Calculated properties

HSE06 run on GdCuO₂ in I4₁/amd (remark: without scattering by spins) finished: lattice thermal conductivity along a at 300 K by the Boltzmann equation in HSE06 = 7.91 W/(m K), lattice thermal conductivity along b at 300 K by the Boltzmann equation in HSE06 = 7.91 W/(m K), lattice thermal conductivity along c at 300 K by the Boltzmann equation in HSE06 = 4.52 W/(m K), mean lattice thermal conductivity with one isotope of each element at 300 K by the Boltzmann equation in HSE06 = 6.84 W/(m K), lattice thermal conductivity in its best direction at 300 K by the Boltzmann equation in HSE06 = 7.91 W/(m K)
HSE06 run on Zn2AlO2N in Cmc21 finished: lattice thermal conductivity along a at 300 K by the Boltzmann equation in HSE06 = 24.18 W/(m K), lattice thermal conductivity along b at 300 K by the Boltzmann equation in HSE06 = 26.83 W/(m K), lattice thermal conductivity along c at 300 K by the Boltzmann equation in HSE06 = 26.65 W/(m K), free path beyond which half of the heat is carried at 300 K by the Boltzmann equation in HSE06 = 235.3 nm, mean lattice thermal conductivity with one isotope of each element at 300 K by the Boltzmann equation in HSE06 = 27.16 W/(m K), share of the heat-carrying phonons' scattering that is by four-phonon collisions at 300 K by the Boltzmann equation in HSE06 = 5.8 %
HSE06 run on LaWB₄ in P6/mmm (remark: without scattering by electrons; metallic, and in good metals electrons carry most of the heat; the lattice part leaves out scattering by electrons, so may be too high) finished: lattice thermal conductivity along a at 300 K by the Boltzmann equation in HSE06 = 45.40 W/(m K), lattice thermal conductivity along b at 300 K by the Boltzmann equation in HSE06 = 45.40 W/(m K), lattice thermal conductivity along c at 300 K by the Boltzmann equation in HSE06 = 12.24 W/(m K), mean lattice thermal conductivity with one isotope of each element at 300 K by the Boltzmann equation in HSE06 = 38.58 W/(m K), lattice thermal conductivity in its best direction at 300 K by the Boltzmann equation in HSE06 = 45.40 W/(m K)
HSE06 run on Mg₄CuAg₃Sb₄ in P-43m (remark: without scattering by electrons; metallic, and in good metals electrons carry most of the heat; the lattice part leaves out scattering by electrons, so may be too high) finished: lattice thermal conductivity along a at 300 K by the Boltzmann equation in HSE06 = 2.45 W/(m K), lattice thermal conductivity along b at 300 K by the Boltzmann equation in HSE06 = 2.45 W/(m K), lattice thermal conductivity along c at 300 K by the Boltzmann equation in HSE06 = 2.45 W/(m K), mean lattice thermal conductivity with one isotope of each element at 300 K by the Boltzmann equation in HSE06 = 2.46 W/(m K), lattice thermal conductivity in its best direction at 300 K by the Boltzmann equation in HSE06 = 2.45 W/(m K)